an O vacancy in amorphous InGaZnO4, mean over O sites bonded to 1 In + 1 Ga + 2 Zn | r²SCAN (remark: a learned potential made the glass; not checked against measurements) | ΔE vs the average O site for the +2 charge state -0.04 eV
amorphous Ga-Zn oxide (Ga:Zn = 2:1), O atom (bonded to 3 Ga; 3.56 Å from the defect) at interstitial H (charge -1; as a hydroxyl; nearest metals Ga at 2.4 Å, Ga at 2.4 Å, Ga at 2.5 Å, Ga at 2.5 Å and Ga at 2.6 Å) | HSE06 on r2SCAN geometries (remark: such values missed their lab check; a learned potential made the glass; metals trap two of the electrons, and in HSE06 such forms are almost never as stable as charge +1; the sign means little, as η is near 1) | ¹⁷O QCC (C_Q) 5.05 MHz
OH-terminated amorphous HfO2 (6.7 OH nm⁻²), reaction O-H* + MoO2Cl2 → O-MoO2Cl* + HCl, 1.19 nm² periodic slab model | rev-vdW-DF2//r2SCAN+rVV10 (remark: r2SCAN+rVV10 missed its lab check on barriers; a lower path may exist; one patch of a glass that a learned potential made) | activation energy from the adsorbed state 0.70 eV | transition-state energy relative to the separated reactants -0.80 eV
Ir (Fm-3m, cubic), unsupported (111) film with a thickness of 0.67 nm, made, 3 layers of atoms, upper face decorated with ordered chlorine adatoms at an areal density of 7.8 nm⁻² | PBEsol on rescaled r2SCAN geometries | DOS(EF) normalised by the number of atoms in the conductor 1.16 states/(eV atom)
nickel cluster (n = 2) on a bare NiAl(110) substrate, lowest-lying isomer found, unreacted with the support | RPBE (remark: the same calculation in r2SCAN+rVV10 missed its lab check) | Eb = [n E_adatom/slab − E_cluster/slab − (n − 1) E_slab]/n 0.07 eV | detachment energy of one atom to an isolated adatom 0.15 eV | energy per atom relative to the bulk metal 0.82 eV | Eb/n relative to isolated gas-phase atoms (positive = bound) 3.31 eV
rutile TiO2, (101) film strained 25% of the way to the lattice of RhO2, space group P21/c, the ideal rutile cell's axes | LDA (remark: not checked against measurements) | a 4.556 Å | b-axis lattice constant 4.521 Å | c 2.922 Å | unit-cell volume per formula unit (V/Z) 30.10 Å^3 | largest deviation of α, β or γ from 90° 0.3 deg
an isolated pair of neutral Sc and Xe atoms, lowest electronic state found, relative to the separate atoms | scalar-relativistic LDA (remark: not checked against measurements) | interaction energy at a separation of 1.2 Å 87.59 eV | interaction energy at a separation of 1.3 Å 61.53 eV | interaction energy at a separation of 1.4 Å 43.61 eV | interaction energy at a separation of 1.5 Å 30.53 eV | interaction energy at a separation of 1.6 Å 21.36 eV | interaction energy at a separation of 1.8 Å 10.37 eV
a-In-Zn-O (cation ratio In:Zn = 5:1), O atom (bonded to 3 In and 1 Zn; 3.26 Å from the defect) at interstitial H (charge -1; as a hydroxyl; nearest metals In at 2.7 Å, In at 2.8 Å, In at 2.8 Å, In at 2.8 Å and In at 2.9 Å) | LAK on r2SCAN geometries (remark: such values missed their lab check; a learned potential made the glass; metals trap two of the electrons, and in HSE06 such forms are almost never as stable as charge +1; includes a lasting rearrangement of the glass) | ¹⁷O QCC (C_Q) 2.82 MHz
[Ru(C6H5N3)(H2O)5]3+ cation in aqueous media, octahedral, doublet, ligand bound by 1 ring N, protonated at ring N; ligand, in any protonation state: benzotriazole | B3LYP-D4/C-PCM with 12 explicit outer waters (remark: a structure keeps a stray imaginary mode) | average Ru–N bond distance to the ligand ring 2.013 Å | mean Ru–O(aqua) distance 2.065 Å | number of H-bonds donated by the solute to the outer waters 11 | count of accepted hydrogen bonds from outer-sphere water 1
third transition state in the aqueous oxidation of the Si-Si bond of SiH2(OH)-Si(GeH3)3 (a cluster model of SiGe) by H2O2, 3 further explicit waters, etchant at 1 mol/L, multistep oxidation; at this point: Si-O forms, Si-Si breaks, O-O breaks and 2 H transfers | ωB97M-V/SMD//B3LYP-D4 | Wiberg bond index of the Si–Si bond to the leaving group 0.65 | net atomic charge of the silicon centre from intrinsic atomic orbitals 1.03 e | q_IAO(leaving Si) -0.04 e
Y-substituted polar orthorhombic ZrO2 with Y on 6.25% of cation sites and 1.56% of the O sites vacant to compensate it, (111) film with εxx = εyy = -3% in the film plane, one Zr30Y2O63 SQS supercell, all polar units switched together via the tetragonal phase | r²SCAN (remark: not checked against measurements) | ferroelectric switching barrier 18.1 meV per formula unit | energy difference between the reversed and initial states at fixed dopant positions 15.0 meV per formula unit | Ps along c (ΔP/2) 47.5 μC/cm2
the reaction SiH3OC(CH3)(CHC(CH3)(O))* → acac* + SiH3* on Rh(111), acac: acetylacetonate | harmonic transition-state theory on optB88-vdW//rev-vdW-DF2 (remark: the same calculation in rev-vdW-DF2 missed its lab check on barriers; the barrier may be far too high, as the path may not begin at the reactant's lowest pose; it probably has a faster way to split; no saddle was found on the path; a reactant or product has no intact minimum; further bonds break past the saddle) | log10 of the reactive uptake coefficient per gas-surface collision at T = 300 °C 0.0
In-Ga-Zn oxide (amorphous, 10:1:1 metal atomic ratio), In atom (bonded to 5 O at 2.08 to 2.22 Å), pristine, quenched model 3 | HSE06 on r2SCAN geometries (remark: such values missed their lab check, which had only other elements; a learned potential made the glass) | QCC C_Q for In-115 135 MHz
interstitial O in a stack of amorphous Al2O3 between W(110) electrodes with 6.2 more O per nm², interface 2, 1.3 Å from the electrode's surface plane, 8.8×10¹³ /cm² | r²SCAN (remark: one site in one model; only its sign was checked against measurements) | ΔSBH for electrons (positive = increase in effective work function) 0.08 eV
Cu2O(100) with 5.6 bridging OH per nm² (a model of copper's native oxide), reaction Mo(CO)6 → Mo(CO)5* + CO, 1.43 nm² cell | rev-vdW-DF2//r2SCAN+rVV10 (remark: not checked against measurements) | energy of the adsorbed products relative to the separated reactants 0.22 eV | net reaction energy with reactants and products at infinite separation 0.43 eV | desorption energy E_des of the gas-phase product 0.21 eV
a-In-Zn-O (cation ratio In:Zn = 1:3), Zn atom (with a share of the trapped electrons; neighbours O at 1.98, 2.04 and 2.07 Å; nearest metal Zn at 2.60 Å; 1.79 Å from the defect) at an O vacancy (charge 0; the missing O was bonded to 1 In and 3 Zn; nearest metals Zn at 1.8 Å, Zn at 1.8 Å, Zn at 1.8 Å, In at 2.2 Å and Zn at 3.1 Å) | HSE06 ΔSCF on r2SCAN geometries (remark: not checked against measurements; a learned potential made the glass; includes a lasting rearrangement of the glass) | Zn 2p binding energy relative to the average for zinc in the defect-free film 0.10 eV
dehydrated a-SiO2 surface carrying free OH groups (1.4 per nm²) alongside strained, exposed Si atoms, C atom (in C8H11O2Si; bonded to 3 H and O; one of 2 alike) of reacted SiPh(OMe)3 (split into C8H11O2Si (on O) and CH3O (on Si)), adsorbate coverage of 0.69 per nm² | HSE06 ΔSCF on r2SCAN+rVV10 geometries (remark: not checked against measurements; one small patch, and a learned potential made the glass; the surface is metastable, as it has a lower form; other products may be lower) | core-level C 1s binding-energy shift (relative to C bonded to 3 H and O in gaseous SiPh(OMe)3) -0.86 eV
clean TiN(100) surface, surface Ti atom (bonded to 6 N; 2.2 Å below the surface's top heavy atom; one of 13 alike) | PBEsol ΔSCF on r2SCAN+rVV10 geometries (remark: its lab check passed, but had no case like this; its calibration, in a metal, may not carry over) | titanium 2p3/2 electron binding energy below the Fermi level after calibration against a single experimental peak 454.61 eV
C54-TiSi2(111) surface step SiH2Cl2(a) → SiHCl2(a) + H(a) (Si-terminated, 3.7 N(CH3)2/nm² preadsorbed), periodic surface cell of 1.36 square nanometres | harmonic transition-state theory on rev-vdW-DF2 (remark: this method missed its lab check on clean surfaces' barriers; the layer rearranges into a higher form than its reference, and a lower one may exist) | log10(k_rev/s⁻¹) at 300 °C, per site at unit coverages 6.0 | log10 γ (reaction probability per gas-phase collision with the surface, no blocking by the layer, 300 °C) -4.1
LiSr2Ge3 (Fddd), r2SCAN structure, axes a < b < c | LAK + Boltzmann transport with a constant mean free path (remark: the same calculation in r2SCAN missed its lab check; its Fermi surface is small, so slight doping could change this greatly; so anisotropic that a polycrystal's value can lie far from the mean) | ordinary low-field Hall coefficient RH for B ∥ a at 295 K (negative for electrons) 125 ×10⁻¹⁰ m³/C | ordinary RH (B ∥ b, B → 0, 295 K) 69.8 ×10⁻¹⁰ m³/C | ordinary part of the weak-field Hall coefficient at 295 K for H//c (RH < 0 if electron-like) -139 ×10⁻¹⁰ m³/C | directionally averaged low-field Hall coefficient R0 at T = 295 K 18.7 ×10⁻¹⁰ m³/C
gas-phase reaction SiF(OMe)3 → Si(OMe)3 + F | a collision-limit estimate on ωB97M-V//PBE0-D3(BJ) (remark: not checked against measurements) | log10 of the upper limit to the high-pressure-limit rate constant (s⁻¹) at 200 °C -58.3 | log10 of the upper limit to the high-pressure-limit rate constant (s⁻¹) at 300 °C -45.1 | log10 of the upper limit to the high-pressure-limit rate constant (s⁻¹) at 400 °C -35.8
HfCp2Cl2 adsorbed on Si(100)-(2×1), with one OH and one H on each dimer, and every OH on the same side of the row, coverage 0.85 × 10¹⁴ cm⁻², molecular state | ωB97M-V//r2SCAN+rVV10 (remark: not checked against measurements) | adsorption energy (negative if bound) -0.96 eV
outward migration of boron at the Al/Sc-terminated (111) surface of Al3Sc, 1.1 B/nm², most stable site at 2.15–4.3 Å depth → most stable site at depth ≤ 2.15 Å | rev-vdW-DF2 (remark: not checked against measurements; a host atom moved far off its site) | overall barrier height excluding zero-point energy 1.31 eV | zero-point energy correction to the barrier 0.01 eV | kinetic prefactor (300 °C) 3.9e+12 s⁻¹
arsenic incorporated at one Sc lattice site 4.8 Å beneath the ScSi(010) surface (Sc-terminated), axes c < a < b | BEEF-vdW on rescaled rev-vdW-DF2 geometries (remark: the same calculation in rev-vdW-DF2 missed its lab check on pure metals) | substitutional incorporation energy (As source: gaseous AsH3 minus 3/2 H2, Sc sink: crystalline Sc) 2.26 eV